amorphous-phase Ta2O5, reaction Ta-O + H2O → Ta-OH + H-O of one molecule with one Ta-O bond, one scissile bond of 1.85 Å selected for a low-lying transition state, with 5 O around the target Ta and 2 Ta around the leaving O, whose other bond is at 134° to it / transition-state theory on r²SCAN+rVV10 (remark: not checked against measurements; a learned potential made the glass; other bonds change too; the attacked bond doesn't fully break; a higher saddle may lie on the way; no tunnelling or back reaction) / pre-exponential factor including the ZPE term at 25 °C (log10 of the value in s⁻¹) 14.5 / pre-exponential factor including the ZPE term at 400 °C (log10 of the value in s⁻¹) 13.7 / pre-exponential factor including the ZPE term at 900 °C (log10 of the value in s⁻¹) 13.4
*CHCHCHCHCHCHCHCH → *CHCHCHCHCHCHCCH + *H over Cu(111) / harmonic transition-state theory on rev-vdW-DF2 (remark: this method missed its lab check on barriers) / log10(k1/s⁻¹), forward step, T = 200 °C -1.1 / log10(k1/s⁻¹), forward step, T = 300 °C 1.4 / log10(k1/s⁻¹), forward step, T = 400 °C 3.2 / lg(k_rev/s⁻¹) at 300 °C, site-normalised, unit coverages 4.7